First-principles data

| formula | space group | system | theory | remark | formation energy with Fermi level in mid gap [eV] |
|---|---|---|---|---|---|
| B-Ta₂O₅ | - | lanthanum-for-tantalum substitution (La_Ta), Δμ at the growth limit of lowest defect ΔH_f | r2SCAN with HSE06 band edges | - | 3.54 |
| Cu₂AgAsS₄ | I4̄2m | copper antisite on the silver site (Cu_Ag), Δμ at the growth limit of lowest defect ΔH_f | r2SCAN with HSE06 band edges | - | 0.20 |
| rock-salt PbSe | Fm3̄m | lithium-for-lead substitution (Li_Pb), Δμ at the growth limit of lowest defect ΔH_f | r2SCAN+rVV10 with HSE06 band edges | - | -0.19 |
| HgMg₃S₄ | Pmn2₁ | vacancy on the sulfur sublattice (V_S), Wyckoff position 4b at (0.24, 0.34, 0.13), most favourable chemical potential limit for the defect | r2SCAN with HSE06 band edges | further charges may be stable | 2.35 |
| α-V₂O₅ | Pmmn | titanium-for-vanadium substitution (Ti_V), Δμ at the growth limit of lowest defect ΔH_f | r2SCAN+rVV10 with HSE06 band edges | - | 1.83 |
| Mg2B24C | P-4n2 | C vacancy, in the growth that favours it most | r2SCAN with HSE06 band edges | further charges may be stable | 2.59 |
| Ba2CaAl2As4 | C2/m | Mg on Al's site, in the growth that favours it most | r2SCAN+rVV10 with HSE06 band edges | - | 0.08 |
| RhSbSe | P2₁3 | iodine-for-selenium substitution (I_Se), Δμ at the growth limit of lowest defect ΔH_f | r2SCAN with HSE06 band edges | further charges may be stable | 1.55 |
| Bi₂O₂S | Pnnm | vacancy on the oxygen sublattice (V_O), Δμ at the growth limit of lowest defect ΔH_f | r2SCAN with HSE06 band edges | further charges may be stable | -0.28 |
| Cd₃Mg₂Se₅ | I4̄m2 | lithium-for-cadmium substitution (Li_Cd), 4e site at (0, 0, 0.2), most favorable growth conditions for the defect | r2SCAN+rVV10 with HSE06 band edges | further charges may be stable | 0.38 |
| olivine-type SnMg₂S₄ | - | nitrogen-for-sulfur substitution (N_S), 4c site (0.41, 0.25, 0.3), most favorable growth conditions for this defect | r2SCAN with HSE06 band edges | - | 2.76 |
| Li3BN2 | P21/c | N on B's site, in the growth that favours it most | r2SCAN with HSE06 band edges | - | 2.15 |